EAM (force field) predicts that AlNi₇ (I4/mmm) (+1.5% (100) biaxial strain, out-of-plane dimension fixed) has an E_strained − E_unstrained of 5.805 meV atom⁻¹ and a ⟨σ_∥⟩ (tension positive) of 5.533 GPa.
DFT (PBEsol) predicts that Sn₂GeSi (R3m) (biaxial ε_∥ = -3%, (0001) plane) has an E_strained − E_unstrained of 22.31 meV atom⁻¹ and a ⟨σ_∥⟩ (tension positive) of -4.311 GPa.